Calculated properties

C10H12Br6N4O in Fdd2 by r²SCAN+rVV10 → valence-band separation E_v1 − E_v2 0.00 eV
C16H28N2O4 in P-1 by r²SCAN+rVV10 → valence-band separation E_v1 − E_v2 0.83 eV
Sr2YTaO6 in Fm-3m by r2SCAN → valence-band separation E_v1 − E_v2 0.00 eV
C22H10N8PtS8 in P-1 by r²SCAN+rVV10 → valence-band separation E_v1 − E_v2 0.89 eV
Na2AuP in Cmcm by r2SCAN → valence-band separation E_v1 − E_v2 0.13 eV
Y2Sc4C3S3 in C2/c by r2SCAN → valence-band separation E_v1 − E_v2 0.00 eV
RbYGeS4 in P21/m by r²SCAN+rVV10 → valence-band separation E_v1 − E_v2 0.31 eV
K2SnCl2F4 in I4/mmm by r2SCAN → valence-band separation E_v1 − E_v2 0.00 eV